| compound | space group | system | theory | remark | result |
|---|---|---|---|---|---|
| Hf₀.₅Zr₀.₅O₂ (polar orthorhombic, Pca2_1) co-doped with Al on 12.5% and Si on 6.25% of cation sites, with charge-compensating vacancies on 3.12% of the O sublattice | - | 0 GPa, Hf₁₃Zr₁₃Al₄Si₂O₆₂ quasirandom supercell, single configuration, single domain, 1-axis on the long axis, 3-axis on the polarization vector as defined from cubic fluorite | r2SCAN+rVV10 | not checked against measurements; the polar phase is strongly distorted; uncertain, as one strain is very soft; functionals disagree widely | piezoelectric charge coefficient (d33) -4.4 pm/V |
| monoclinic HfO₂ | - | interstitial Au atom (Auᵢ), charge +2, spin 1/2, about Ci symmetry, nucleus: O with 1 Au at 2.10 Å and 3 Hf at 2.18 to 2.21 Å, 2.1 Å from the atom with the most spin, mean of 2 alike | PBEsol on HSE06 geometries | this charge is never the stable one | ¹⁷O hyperfine coupling (Axx + Ayy + Azz)/3 -43.5 MHz; electron–nuclear dipolar coupling constant T for ¹⁷O (A∥ = A_iso + 2T) -22.5 MHz; ¹⁷O nuclear quadrupole coupling e²Qq/h -5.10 MHz; spin density integrated over the atom's Voronoi cell 0.137 electrons |
| P-doped 4H-SiC (P6₃mc, 3.0×10²¹ cm⁻³, 6.25% of Si sites substituted) | - | periodic supercell, dopant charge state q = 0, k site next to 4 C, undoped r2SCAN cell parameters, site point group 3m, SOC not included | r2SCAN | the same calculation in HSE06 missed its lab check; another form is close in energy, and other methods may prefer it | theoretical shift in band-gap energy when the undoped host is given as many electrons, balanced by a uniform positive background charge -0.027 eV; conductivity effective mass of the undoped host with an equal electron concentration in jellium 0.508 m₀; unscreened plasma frequency of the undoped host with the same number of electrons in a jellium background 2.87 eV |
| polar orthorhombic (Pca21) Hf0.25Zr0.75O2 with Ce on 6.25% of the cation sites | - | stress-free, one quasi-random Zr23Hf7Ce2O64 cell, uniform polarization reversal with oxygen crossing the cation planes, through Pbcm | r2SCAN | not checked against measurements | ferroelectric switching barrier 149.5 meV per formula unit; relative energy of the reversed state (initial state = 0, dopants not redistributed) -0.4 meV per formula unit; half of the polarisation reversal 2P_s along the c-axis 69.6 μC/cm2 |
| 3C-SiC | - | Hf on the C site (Hf_C) | DD-RSH-CAM | - | d_min(Hf–Si), q = +4 2.39 Å; off-center distance of the Hf dopant, charge state +4 1.10 Å; d_min(Hf–C), q = +3 2.15 Å; off-center distance of the Hf dopant, charge state +3 1.29 Å; d_min(Hf–C), q = +2 2.16 Å; off-center distance of the Hf dopant, charge state +2 1.30 Å |
| amorphous Al2SiO5 | - | reaction Si-O + H2O → Si-OH + H-O of one molecule with one Si-O bond, at one 1.57 Å bond picked for a low transition state, with the attacked Si bonded to 4 O, and the leaving O to 1 Si and 1 Al at an angle of 147° to the bond | rev-vdW-DF2 on r2SCAN+rVV10 geometries | the same calculation in r2SCAN+rVV10 missed its lab check on reaction energies; a learned potential made the glass; other bonds change too; the search is unsure in glasses with a metal; the attacked bond doesn't fully break | ΔrE relative to the infinitely separated molecule and glass, negative if exoergic -0.53 eV |
| reaction Mo(N(CH3)2)4* → Mo(N(CH3)2)3* + N(CH3)2* on Mo(110) precovered with 11.4 O per nm² | - | cell cross-section 1.75 nm^2 | RPBE//rev-vdW-DF2 | the layer has a lower arrangement that the search missed; the saddle has no imaginary mode on a rigid slab; the layer rearranges into a higher form than its reference, and a lower one may exist; getting through the layer probably has a higher barrier | Ea,app (from the gas-phase reactant) 1.77 eV |
| HfO₂:(Sc,Nb) in the polar Pca2₁ phase, on 3.12% and 3.12% of cation sites respectively | - | 0 GPa, Hf₃₀ScNbO₆₄ quasirandom supercell, single configuration, single domain, 1-axis on the long axis, 3-axis on the polarization vector as defined from cubic fluorite | HSE06 | not checked against measurements | piezoelectric charge coefficient (d33) -1.6 pm/V; piezoelectric charge coefficient (d31) -4.5 pm/V; piezoelectric charge coefficient (d32) -1.5 pm/V; piezoelectric charge coefficient (d15) -3.8 pm/V; piezoelectric charge coefficient (d24) 5.7 pm/V; clamped-film piezoelectric coefficient d33,f along c -3.17 pm/V |
| monoclinic (P21/c) ZrO2 with Sc on 6.25% of the cation sites and V on 6.25% of the cation sites | - | stress-free, one quasi-random Zr28Sc2V2O64 cell | r2SCAN | not checked against measurements | short lattice constant of the pseudocubic cell 5.126 Å; median of the three pseudocubic lattice parameters 5.180 Å; long-axis lattice parameter of the pseudocubic cell 5.358 Å |
| inward diffusion of O at the Al-terminated Al3Ti(110) surface | - | the most weakly bound atom of an adsorbed layer of 10.0 O atoms/nm² (7 per cell), with the others left on the surface, from its most stable site up to 2.15 Å deep to that 2.15 to 5 Å deep | r2SCAN+rVV10 + harmonic transition-state theory on rescaled rev-vdW-DF2 geometries and vibrations | not checked against measurements; the layer reconstructs the surface, and other reconstructions may be lower; metastable, as a structure with another adatom moved lies lower; rough, as the saddle is mainly a motion of other atoms | log₁₀[k(200 °C)/s⁻¹] -3.7; log₁₀[k(300 °C)/s⁻¹] -0.8; log₁₀[k(400 °C)/s⁻¹] 1.2 |
| gas-phase dissociative electron attachment e⁻ + SiMe3F → SiMe3 + F⁻ | - | - | B2GP-PLYP-D3(BJ)//ωB97X-D3(BJ) | not checked against measurements | thermochemical threshold at 0 K 3.46 eV |
| elementary step MoO₂NCl* + H* → MoO₂N* + HCl* on β-Mo₂N(001) with mixed Mo/N termination | - | - | rev-vdW-DF2 | this method missed its lab check; the program warned about an electronic state; only an estimate, as no saddle converged | Ea relative to separately adsorbed reactants 1.80 eV |
| a-InGaO (In:Ga = 1:5) | - | O atom (bonded to 3 Ga; 3.26 Å from the defect) at an O vacancy holding one H (charge -1; as H on metal; the missing O was bonded to 1 In and 3 Ga; nearest metals Ga at 1.5 Å, Ga at 2.1 Å, Ga at 2.1 Å, In at 2.3 Å and In at 3.5 Å) | HSE06 on r2SCAN geometries | such values missed their lab check; a learned potential made the glass; metals trap two of the electrons, and in HSE06 such forms are almost never as stable as charge +1 | electric quadrupole coupling constant C_Q of the O-17 nucleus 5.35 MHz |
| C₂H₄ adspecies on the Si termination of C54 TiSi₂(111) | - | - | RPBE//rev-vdW-DF2 | the same calculation in rev-vdW-DF2 missed its lab check | adsorption energy E_ads (negative = bound) -0.13 eV; ΔEf [CH₄(g)/H₂(g) reference] 2.29 eV |
| nickel silicide (NiSi) | Pnma, No. 62 | He diffusing interstitially, via a kick-out step in which He replaces a lattice Si atom | r2SCAN+rVV10 on rescaled r2SCAN geometries | not checked against measurements | Em along [010] (no ZPE) 0.90 eV; ZPE-corrected migration barrier in the [010] direction (ZPE from r2SCAN) 0.84 eV |
| the Σ57 (227)[1-10] symmetric tilt grain boundary in CsCl-type NiAl | - | - | PBEsol | not checked against measurements | grain boundary formation energy 1.168 J/m2 |